First-principles data

We ran r2SCAN+rVV10 on a freestanding Hf₀.₅Zr₀.₅O₂ membrane with (100) faces and 2 cation layers, derived from the polar oIII polymorph (Pca2_1) (polar axis: c, ordering: alternate Hf and Zr planes, adsorbates: none, face labels: by as-cut polarization) (remark: not checked against measurements; the film left that phase as it relaxed, and what it became depends on the search) and found that its half the slab's total excess 2D stress along the 5.04 Å lattice vector (tensile positive) is 1.30 N/m, its excess in-plane normal force per unit width per face perpendicular to the 5.04 Å cell edge (positive in tension) is 1.60 N/m and its per-face excess shear stress magnitude along the 5.04 Å cell vector is 5.64 N/m.